crystal	functional	result
boron in silicon (001) strained by +3.5% and exposed to arsenic at Δμ = −0.12 eV	r2SCAN	surface free energy γ$_{s}$ 0.663 J/m2; chemical potential for surface clearing -0.894 eV; mean surface stress 2.03 N/m; distance in chemical potential to a phase boundary 0.69 eV; segregation energy E$_{seg}$ 0.0120 eV
germanium in silicon (001) strained by +0.2% and exposed to iodine at Δμ = −0.45 eV	r2SCAN	surface free energy γ$_{s}$ 0.793 J/m2; chemical potential for surface clearing -1.12 eV; distance in chemical potential to a phase boundary 0.55 eV; segregation energy E$_{seg}$ -0.0246 eV